Formula; Symmetry; Case; Functional; Remark; Result
tetragonal Na2LiPSe4; No. 82; (100) slab, 14.2 Å film; DFT-PBEsol; -; VBM depth below vacuum 5.44 eV
tetragonal Nb3Al5; No. 123; -; DFT-HSE06; -; density of states within about 0.4 eV of the Fermi energy 0.340 states/eV per atom
cubic manganese aluminum (MnAl); No. 221; -; PBEsol+DMFT; -; "maximum dynamically screened moment of a d shell in the paramagnetic state 1.957 μB; largest instantaneous d-shell moment m_inst 2.566 μB"
monoclinic Y8InGa3O2; No. 6; -; DFT-r2SCAN; -; mean atomic volume 25.0 Å^3/atom
trigonal Hf2Ta2S5Se3; No. 156; neutral selenium-on-sulfur antisite (SeS) (site 5 of 5), 36-atom cell; GAM; -; density of states within about 0.4 eV of the Fermi energy 0.336 states/eV per atom
triclinic Li6P2Te3Se5; No. 1; -; DFT-HSE06; doubtful: it includes the strain energy of another functional's geometry; energy of mixing ΔE_mix (reference states: Li3PSe4 and Li3PTe4, both in space group Pmn21) 5.839 meV/atom
V2MnBr6; C2/m; sheet, 1 layer; r2SCAN+rVV10; not the ground state; total magnetic moment per atom 1.22 μB/atom
rhombohedral Hf4TeSe3H4I4; No. 160; -; rVV10; -; mean atomic volume 21.8 Å^3/atom
tetragonal strontium orthostannate (Sr2SnO4); No. 138; oxygen-site germanium (GeO) (site 1 of 3), 1 in 16; r2SCAN+rVV10; doubtful: the moment doesn't fit the electron count, so bands are partly filled on this k-mesh; "net spin magnetisation per cell 1.125 μB; largest local magnetic moment (spin contribution) 0.426 μB"
zincblende aluminum arsenide; No. 216; arsenic-site chlorine (ClAs), 1 in 27; DFT-r2SCAN; doubtful; substitutional energy 2.30 eV
WCo2Ni; I-4m2; -; optPBE-vdW; doubtful: it includes the strain energy of another functional's geometry; formation energy per atom -0.03 eV/atom
monoclinic InGa3N2Sb2; No. 5; -; SOGGA11; doubtful: it includes the strain energy of another functional's geometry; formation energy per atom 0.12 eV/atom
rhombohedral CdSn3Se4; No. 166; neutral selenium-on-tin antisite (SeSn) (site 2 of 2), 32-atom cell, from the pure elements; DFT-HSE06; doubtful: it includes the strain energy of another functional's geometry; defect formation enthalpy ΔH_f 1.56 eV
orthorhombic NiCu5Al6; No. 65; -; r2SCAN+rVV10; -; mean atomic volume 12.6 Å^3/atom
In5P4Sb; Imm2; (010) surface, 10.6 Å film; DFT-r2SCAN; -; E_vac − E_CBM 4.09 eV
monoclinic H2CuSe2O6; No. 14; copper-site silver (AgCu), 1 in 4; DFT-HSE06; "not the ground state; doubtful: the cells may be in different spin or electronic states, so their differences needn't come from the stated change"; "calculated largest gap near E_F 2.330 eV; calculated HOMO-LUMO energy gap ΔE_HL 2.330 eV; net spin magnetisation per cell 2 μB"
orthorhombic Ti3MoIr; No. 63; (001) slab, 6.6 Å film; DFT-r2SCAN; -; vacuum work function 4.52 eV
triclinic bismuth tantalate; -; oxygen-site sulfur (SO) (site 3 of 8), 1 in 16; DFT-HSE06; -; "a-axis length 5.696 Å; unit-cell parameter b 7.897 Å; lattice constant c 7.743 Å; average distance from the dopant site to its 2 nearest neighbors 2.459 Å; lattice volume change on a per-atom basis 4.054 %"
monoclinic Ba2BiNbO6; No. 12; (010) slab, 6.0 Å film; r2SCAN+rVV10; -; E_surf 0.63 J m-2
orthorhombic Mg2Rh5B4; No. 69; -; mBEEF; doubtful: it includes the strain energy of another functional's geometry; formation energy per atom -0.46 eV/atom
Sc4FeCo3; I4/mmm; -; r2SCAN+rVV10; -; density of states within about 0.4 eV of the Fermi energy 0.521 states/eV per atom
cubic CrCu7; No. 225; chromium-site manganese (MnCr), 1 in 4; DFT-r2SCAN; -; substitutional energy -0.57 eV
rhombohedral NaLiTiTeO6; No. 146; -; MACE-MPA-0 (machine-learned potential); -; mean atomic volume 12.7 Å^3/atom
orthorhombic In2Al2NAs3; No. 38; neutral arsenic-on-nitrogen antisite (AsN), 32-atom cell, from the pure elements; PET-MAD-S 1.6 (machine-learned potential); -; defect formation enthalpy ΔH_f -0.82 eV